Q: What does PBEsol give for a (100) slab of LaMn2SiN (Cmcm, orthorhombic) (3.8 Å slab) (remark: not the ground state)?
A: The magnetization M is 0.84 μB/atom.

Q: What does PBEsol give for ScIr2Co (C2/m, monoclinic)?
A: The magnetization M is 0.15 μB/atom.